## Ca2NiTe4O10Cl2 (space group P-1), neutral V_O center (site 5 of 5), 38-atom host supercell
r²SCAN+rVV10 results
total spin magnetic moment of the cell: 4 μB
maximum atom-resolved spin moment: 1.646 μB

## Sc4In3AlN8 (space group R3m), neutral V_Sc center (site 2 of 4), 48-atom host supercell
DFT (PBEsol) results
remark: doubtful: the moment doesn't fit the electron count, so bands are partly filled on this k-mesh
total spin magnetic moment of the cell: 0.515 μB
maximum atom-resolved spin moment: 0.143 μB

## Al2TeSe4 (space group I4/m), neutral V_Al center, 28-atom host supercell
optB88-vdW results
remark: doubtful
total spin magnetic moment of the cell: 0.005 μB
maximum atom-resolved spin moment: 0.001 μB

## chalcopyrite CdGeAs2, Ni_Cd center, substituted fraction x = 1/8
GAM results
remark: doubtful: the moment doesn't fit the electron count, so bands are partly filled on this k-mesh
total spin magnetic moment of the cell: 1.185 μB
maximum atom-resolved spin moment: 0.576 μB

## HfCl2Br2 (space group P2/c), La_Hf center, substituted fraction x = 1/6
rVV10 results
total spin magnetic moment of the cell: 1 μB
maximum atom-resolved spin moment: 0.307 μB

## Ga4Al6P5Sb5 (space group P1), neutral V_Sb center (site 3 of 5), 40-atom host supercell
DFT (r2SCAN) results
remark: doubtful
total spin magnetic moment of the cell: 0.111 μB
maximum atom-resolved spin moment: 0.027 μB

## Ti3CrRu4 (space group P4/mmm), neutral V_Ti center (14-fold site), 32-atom host supercell
DFT (PBEsol) results
remark: doubtful
total spin magnetic moment of the cell: 5.061 μB

## WO3 (space group P-421m), Zn_W center, substituted fraction x = 1/8
DFT (PBEsol) results
remark: doubtful: the cell isn't fully relaxed
total spin magnetic moment of the cell: 2.222 μB
maximum atom-resolved spin moment: 0.981 μB